DFT results

* K2NaP (F-43m): PBEsol hole mass (harmonic mean over directions) 0.432 m_e, shear modulus (Hill average) 7.38 GPa, Young's modulus (Hill average) 19.77 GPa, elastic constant C11 29.86 GPa, elastic constant C12 16.06 GPa
* Zn₂SnGeN₄ (No. 82): mTASK hole mass (harmonic mean over directions) 0.334 m_e
* ScInS₂ (No. 194): r²SCAN hole mass (harmonic mean over directions) 0.298 m_e, energy relative to the R3m structure -14.41 meV/atom
* In₂Ga₂TeS₅ (No. 8): rVV10 hole mass (harmonic mean over directions) 0.527 m_e, shear modulus (Hill average) 17.62 GPa, Young's modulus (Hill average) 45.34 GPa, highest zone-centre vibration of the computed cell 358.4 cm⁻¹, energy of mixing from InGaTe3 and InGaS3 in the Cmc21 structure 12.44 meV/atom, Poisson's ratio (Hill average) 0.286
* ordered Ba₀.₅Sr₀.₅Te (No. 160): GLLB-SC hole mass (harmonic mean over directions) 0.456 m_e
* InBiSb₂O₆ (No. 7): PBEsol (remark: doubtful) hole mass (harmonic mean over directions) 1.276 m_e
* Na₃ClBr₂ (No. 164): PBEsol hole mass (harmonic mean over directions) 1.075 m_e, shear modulus (Hill average) 13.20 GPa, Young's modulus (Hill average) 33.30 GPa, elastic constant C11 39.95 GPa, elastic constant C12 13.56 GPa
* Pb₂Ca₂IBr₇ (No. 8): r²SCAN+D3(BJ) hole mass (harmonic mean over directions) 0.779 m_e
* Sn₂Cd₂SeTe₃ (No. 6): r²SCAN+rVV10 hole mass (harmonic mean over directions) 0.504 m_e
* LiCaSeCl (R3m): PBEsol (remark: doubtful) hole mass (harmonic mean over directions) 2.398 m_e
* Li₂CN₂ (dilithium cyanamide) (No. 139): PBEsol hole mass (harmonic mean over directions) 1.107 m_e
* Rb₂Ra₂S₃ (No. 12): PBEsol (remark: doubtful) hole mass (harmonic mean over directions) 1.045 m_e
* SnSi5C6 (P3m1): GLLB-SC hole mass (harmonic mean over directions) 0.631 m_e
* CsBrI₂ (No. 166): vdW-DF-cx (remark: doubtful) hole mass (harmonic mean over directions) 1.610 m_e
* Sr2OBrI (C2/m): r²SCAN (remark: doubtful) hole mass (harmonic mean over directions) 3.567 m_e
* Y₃SeS₂F₃ (No. 155): r²SCAN hole mass (harmonic mean over directions) 0.614 m_e, highest zone-centre vibration of the computed cell 378.2 cm⁻¹, energy of mixing from YSeF and YSF in the P-6m2 structure 6.743 meV/atom
* Mg₃HfTi₂Ir₃Ga₃ (No. 44): WC (remark: doubtful) hole mass (harmonic mean over directions) 0.653 m_e
* CsAgCdO₂ (No. 12): N12 (remark: doubtful: the gap is so narrow that the bands may be inverted) hole mass (harmonic mean over directions) 1.541 m_e
* CsRbSrSe₂O₈ (No. 160): PBEsol (remark: doubtful) hole mass (harmonic mean over directions) 6.189 m_e
* AuPS₂ (No. 6): PBEsol+D3 (remark: doubtful) hole mass (harmonic mean over directions) 0.862 m_e
* Zn₂Sc₃InO₈ (No. 166): WC (remark: doubtful) hole mass (harmonic mean over directions) 1.613 m_e
* SrZn₃S₄ (No. 123): AK13 (remark: doubtful) hole mass (harmonic mean over directions) 1.056 m_e
* Y₄Al₃GaO₁₂ (No. 2): LDA hole mass (harmonic mean over directions) 1.099 m_e
* YGaF₆ (No. 148): PBEsol (remark: doubtful) hole mass (harmonic mean over directions) 4.828 m_e
* SnSiSSe3 (P3m1): SCAN hole mass (harmonic mean over directions) 0.529 m_e
* K2TlAsBr6 (R3): r²SCAN hole mass (harmonic mean over directions) 0.291 m_e
* In₄AlP₄Sb (No. 160): r²SCAN hole mass (harmonic mean over directions) 0.226 m_e
* Na3Ag3SbAs (R3m): BLYP hole mass (harmonic mean over directions) 0.398 m_e, energy of mixing from Na3Ag3Sb2 and Na3Ag3As2 in the R-3m structure 2.139 meV/atom
* Al3P2As (P-4m2): r²SCAN hole mass (harmonic mean over directions) 0.374 m_e
* MgCd₃SeTe₂S (No. 6): LDA (remark: doubtful: the gap is so narrow that the bands may be inverted) hole mass (harmonic mean over directions) 0.172 m_e
* KBaHgBi (F-43m): PBEsol hole mass (harmonic mean over directions) 0.404 m_e, shear modulus (Hill average) 15.07 GPa, Young's modulus (Hill average) 37.49 GPa, elastic constant C11 40.34 GPa, elastic constant C12 16.36 GPa
* ScPS₂ (No. 8): rev-vdW-DF2 hole mass (harmonic mean over directions) 0.717 m_e